DFT results

HISS gives tetragonal Cu-Al compound CuAl5 (101) (P4/mmm, tetragonal) (13.6 Å slab) a calculated electronic band gap of 0.00 eV.
rVV10 gives a 2D sheet of monoclinic Bi2In2Sb2Te9 (Cm, monoclinic) (1-layer-thick film) an E_vac − E_CBM of 4.99 eV.
PBEsol gives NiGaSi2O6 (R3) a formation energy per atom of -2.02 eV per atom.
LDA predicts that Ru substituting for Fe in FeAl (Pm-3m) (1 in 16) has an average DOS within approximately ±0.4 eV of the Fermi level of 1.252 states/eV per atom, a near-E_F spin polarization of -53.23 %, a total magnetic moment per cell of 10.62 Bohr magnetons and a largest local magnetic moment (spin contribution) of 0.821 Bohr magnetons.
BEEF-vdW gives a neutral La-site vacancy in tetragonal La-Ir-Pt-Ga compound La2IrPt3Ga4 (P-4m2, tetragonal) (30 atoms/cell) an average DOS within approximately ±0.4 eV of the Fermi level of 0.562 states/eV per atom.
TASK predicts that a (001) film of NaP (about 10 Å thick) (remark: doubtful: the result may have an error that comes from the set-up or the analysis) has a calculated electronic band gap of 2.06 eV.
rVV10 gives monoclinic CaGe3S4 (Pm, monoclinic) an a-axis lattice constant of 4.080 Å, a lattice parameter b of 3.890 Å and a c-axis lattice parameter of 11.32 Å.
HSE06 gives Se substituting for Nb in palmierite-type Ba3Nb2O8 (R-3m, rhombohedral) (1-in-4 replacement) a calculated largest spacing between adjacent energy levels near the Fermi level of 2.392 eV, a calculated ε(lowest unoccupied) − ε(highest occupied) of 1.303 eV and a largest local magnetic moment (spin contribution) of 0.223 Bohr magnetons.
r2SCAN predicts that hexagonal LiBa2CuP2 (lithium barium copper phosphide) (P-6m2, hexagonal) has a hole effective mass m_h* harmonically averaged over directions of 0.225 m₀.
HISS gives tetragonal Rh-Pd compound Rh3Pd (P4/mmm, tetragonal) an average DOS within approximately ±0.2 eV of the Fermi level of 1.022 states/eV per atom and a mean Fermi speed of 4.804 10⁵ m/s.
PBEsol gives the (110) facet of tetragonal ZrNbO4 (zirconium niobium oxide) (I41md, tetragonal) (4.8 Å slab) a specific surface energy of 1.12 J m-2.
LDA gives a Pt substitutional in bcc vanadium (dopant: Pt, 6.25%) an average DOS within approximately ±0.4 eV of the Fermi level of 1.262 states/eV per atom.
HSE06 gives the (010) facet of monoclinic Hg2ZnTe3 (mercury zinc telluride) (Cc, monoclinic) (20.3 Å slab) an E_vac − E_CBM of 4.30 eV.
HSEsol predicts that tetragonal Ti-Pt-In compound Ti2Pt2In (100) (P4/mbm, tetragonal) (3.7 Å slab) has a work function of 4.24 eV.
r2SCAN+D3(BJ) gives a 2D sheet of orthorhombic BiNO4 (Aem2, orthorhombic) (2 ML) a calculated minimum vertical band gap of 3.440 eV.
r2SCAN predicts that monoclinic In4Ga4N7As (Pm, monoclinic) has an average DOS within approximately ±0.4 eV of the Fermi level of 0.054 states/eV per atom.